Within r²SCAN, hcp-Ru STGB (20$\bar{2}$1)[1$\bar{2}$10] with Ge solute (solute at the Ru site with the most free volume, 1 atom per 0.72 nm²) (remark: this method missed its lab check) is found to have a segregation energy ΔE$_{seg}$ from a bulk Ru substitutional site (negative if bound) of -0.59 eV.